Computed values

With r2SCAN, we obtain for As1 Co1 Zn1 (P4/nmm) an average partial charge on cobalt by Bader partitioning of 0.03 e, an average partial charge on zinc by Bader partitioning of 0.52 e and an average partial charge on arsenic by Bader partitioning of -0.54 e. Calculations on Ca1 Mg2 Sn2 (I4/mmm) with r2SCAN yield a Mg NQCC (absolute value) of 1.02 MHz, a highest ν_NQR(Mg) of 0.305 MHz, a principal EFG component V_zz at the Sn site of 14.0 ×10²¹ V/m² and a quadrupole asymmetry parameter for tin of 0.00.